First-principles data

Calculations on orthorhombic Sc2In3Al3N8 (Cmm2) (+2.25% shear, axes [100] and [001]) with PET-OMAD-S (machine-learned potential) yield a strain energy of 1.643 meV per atom and a tangential stress of 1.779 GPa.

With r2SCAN meta-GGA, we obtain for CuAu-I ordered InGaAs2 (P-4m2) (+3% uniaxial strain along [110]) a strain energy of 4.773 meV per atom and a stress along the uniaxial loading direction (positive for tension) of 2.055 GPa.

With DFT (PBEsol), we obtain for tetragonal In3AsSb2 (I-4m2) (+2.25% biaxial strain parallel to (001)) a strain energy of 5.801 meV per atom and a direction-averaged in-plane stress σip (positive for tension) of 1.270 GPa.

Calculations on monoclinic Zn6GaAl3O12 (Cm) (+2% biaxial strain parallel to (001)) with SevenNet-l3i5 (machine-learned potential) yield a strain energy of 5.844 meV per atom and a direction-averaged in-plane stress σip (positive for tension) of 4.245 GPa.

Calculations on monoclinic Pb2Sn4Se3Te3 (P2/m) (-3.6% biaxial strain parallel to (001)) with LAK yield a strain energy of 18.50 meV per atom and a direction-averaged in-plane stress σip (positive for tension) of -2.591 GPa.

Calculations on tetragonal SrPbRu2O6 (I-42m) (+2% biaxial strain parallel to (110)) with MACE-MPA-0 (machine-learned potential) yield a strain energy of 6.689 meV per atom and a direction-averaged in-plane stress σip (positive for tension) of 4.142 GPa.

Calculations on orthorhombic InGaPSb (Pmm2) (-1.2% biaxial strain parallel to (100)) with DFT (PBE) yield a strain energy of 2.939 meV per atom and a direction-averaged in-plane stress σip (positive for tension) of -1.374 GPa.

Calculations on orthorhombic Sn2SiGe3 (Imm2) (-1% biaxial strain parallel to (001)) with GFN1-xTB (tight binding) yield a strain energy of 1.424 meV per atom and a direction-averaged in-plane stress σip (positive for tension) of -0.893 GPa.

With SevenNet-0 (machine-learned potential), we obtain for C40 chromium disilicide (uniaxial strain ε = +1% along [0001]) a strain energy of 0.682 meV per atom and a stress along the uniaxial loading direction (positive for tension) of 1.728 GPa.

With CHGNet 0.3.0 (machine-learned potential), we obtain for orthorhombic W2MoSi6 (C222) (uniaxially strained by +1% along [001], zero transverse strain) a strain energy of 0.925 meV per atom and a stress along the uniaxial loading direction (positive for tension) of 2.226 GPa.

Calculations on monoclinic YInGa2Al2P6 (Cm) (-0.8% biaxial strain parallel to (010)) with DFT (PBEsol) yield a strain energy of 1.307 meV per atom and a direction-averaged in-plane stress σip (positive for tension) of -1.103 GPa.

Calculations on cubic Cs2KInI6 (Fm-3m) (-1.2% biaxial strain parallel to (001)) with MACE-MPA-0 (machine-learned potential) yield a strain energy of 1.136 meV per atom and a direction-averaged in-plane stress σip (positive for tension) of -0.311 GPa.

With PET-OMat-S (machine-learned potential), we obtain for rhombohedral Pb4S3Se (R-3m) (-3% biaxial strain parallel to (0001)) a strain energy of 10.08 meV per atom and a direction-averaged in-plane stress σip (positive for tension) of -2.028 GPa.

Calculations on monoclinic GeSiSb2O (Cc) (uniaxial strain ε = -2% along [001]) with DFT (PBEsol) yield a strain energy of 1.066 meV per atom and a stress along the uniaxial loading direction (positive for tension) of -0.771 GPa.

With PET-OMat-S (machine-learned potential), we obtain for monoclinic Sn3Si3N8 (Pm) (+2.4% biaxial strain parallel to (010)) a strain energy of 16.02 meV per atom and a direction-averaged in-plane stress σip (positive for tension) of 7.701 GPa.

With DFT-LDA, we obtain for rhombohedral BiSbSe2Te (R3m) (+1.5% biaxial strain parallel to (0001)) a strain energy of 3.286 meV per atom and a direction-averaged in-plane stress σip (positive for tension) of 1.227 GPa.

With GFN1-xTB (tight binding), we obtain for monoclinic InGaN2 (Cm) (uniaxial strain ε = -1% along [001]) a strain energy of 0.423 meV per atom and a stress along the uniaxial loading direction (positive for tension) of -0.893 GPa.

With DFT (PBE), we obtain for tetragonal MgZnO2 (P4/mmm) (uniaxially strained by -4.5% along [100], zero transverse strain) a strain energy of 19.68 meV per atom and a stress along the uniaxial loading direction (positive for tension) of -14.86 GPa.

With SevenNet-l3i5 (machine-learned potential), we obtain for orthorhombic Ti2NbN3 (Immm) (under biaxial strain of +2.25% in the (001) plane, other dimensions fixed) a strain energy of 21.12 meV per atom and a direction-averaged in-plane stress σip (positive for tension) of 14.41 GPa.

Calculations on tetragonal strontium hafnium oxide (SrHfO3) (P4/mbm) (-1.5% biaxial strain parallel to (110)) with DFT (PBEsol) (remark: doubtful) yield a strain energy of 7.932 meV per atom.

With PBE+D3(BJ), we obtain for trigonal Zr2SSeTe2 (P3m1) (uniaxially strained by +2% along [1-100], zero transverse strain) a strain energy of 2.993 meV per atom and a stress along the uniaxial loading direction (positive for tension) of 1.891 GPa.

Calculations on orthorhombic calcium magnesium silicide (CaMgSi) (Pnma) (-2.25% biaxial strain parallel to (001)) with PET-MAD-S 1.6 (machine-learned potential) yield a strain energy of 8.386 meV per atom and a direction-averaged in-plane stress σip (positive for tension) of -2.703 GPa.

Calculations on monoclinic InGaAl2N4 (Pm) (under biaxial strain of +2% in the (001) plane, other dimensions fixed) with PET-OMat-S (machine-learned potential) yield a strain energy of 11.21 meV per atom and a direction-averaged in-plane stress σip (positive for tension) of 7.104 GPa.

With DFT (PBEsol), we obtain for rock-salt PbSe (Fm-3m) (+0.8% biaxial strain in the (110) plane) a strain energy of 0.953 meV per atom and a direction-averaged in-plane stress σip (positive for tension) of 0.799 GPa.